Calculated properties

With DFT-PBEsol, we obtain for LaHO<sub>2</sub> (P2<sub>1</sub>/m) an elastic Debye temperature of 378.8 K.
Calculations on PdCo<sub>5</sub> (P-3m1) with MACE-MPA-0 (machine-learned potential) yield a lowest optical phonon at the zone centre (negative if imaginary) of 71.00 cm⁻¹.
With DFT-PBEsol, we obtain for Ca<sub>2</sub>B<sub>2</sub>SiO<sub>7</sub> (P-42<sub>1</sub>m) (+2% uniaxial strain along [100]) (remark: doubtful) a hole mass (harmonic mean over directions) of 6.410 m_e.
Calculations on MgSi2O5 (Cmcm) with MACE-MPA-0 (machine-learned potential) yield a bulk modulus of 156 GPa.
With HSE06@PBE, we obtain for CdZn2O3 (I-4m2) a calculated band gap of 1.72 eV.
With SevenNet-0 (machine-learned potential), we obtain for Ba2SrSn3O9 (P4/mmm) a formation energy of -2.22 eV/atom.
Calculations on BaCuZn2 (Cmcm) with DFT (LDA) (remark: doubtful: it includes the strain energy of another functional's geometry) yield a formation energy of -0.06 eV/atom.
Calculations on TaCu (R-3m) with ADP (force field) (remark: doubtful: it relaxed to a cell whose proportions differ from the given one's by over 8%) yield a lowest optical phonon at the zone centre (negative if imaginary) of 142.9 cm⁻¹.
With GLLB-SC, we obtain for Hg<sub>2</sub>Cd<sub>3</sub>S<sub>5</sub> (Imm2) a calculated band gap of 1.16 eV.
With hybrid DFT (HSE06), we obtain for In<sub>5</sub>AuSc (P4/mmm) (-1% uniaxial strain along [001]) a calculated band gap of 0.00 eV.
With DFT (r2SCAN), we obtain for Ga<sub>5</sub>Zr<sub>3</sub> (Pmmm) (on the lattice of Ti3Ga5) a mean distance to the nearest neighbour of 2.711 Å and a mean distance from the Zr site to its 12 nearest neighbours of 2.813 Å.
With DFT (r2SCAN), we obtain for CsUCuSe3 (Cmcm) (+1.5% biaxial strain in the (100) plane) a magnetic moment of 0.33 μB/atom.